DFT results

FeNbI6 [P-31m], double counting: fixed, kelvin: 600
functional: PBEsol+DMFT at 600 K with a fixed double counting, paramagnetic
Eg (DMFT, paramagnetic): 0.0 eV
largest dynamically screened local magnetic moment along a single axis in the paramagnetic phase (DMFT): 3.3 Bohr magnetons
maximum instantaneous local moment along a single axis (DMFT): 3.36 Bohr magnetons

orthorhombic As2O5
functional: an optimally tuned hybrid with spin-orbit coupling
calculated electronic band gap: 4.82 eV

NaLuSi2O4(OH)4 [P21]
functional: r2SCAN+rVV10
density ρ: 4.36 g cm⁻³
crystal binding energy relative to isolated atoms: 5.35 eV/atom

CsMnF4 [Pbam]
functional: r2SCAN+U
density ρ: 4.36 g cm⁻³
decomposition energy ΔEd (compound minus competing phases): -13 meV per atom